DFT results

- triclinic CrUO5(SO4) in P-1, #2, (110) surface: HSE06, with the vacuum from r²SCAN+rVV10 ionization energy I from DFT-HSE06 9.41 eV, hybrid-functional (HSE06) electron affinity at the most stable facet 6.09 eV
- orthorhombic Gd2O2Se3 in Fmm2, #42: r2SCAN net spin moment 0.00 μB per atom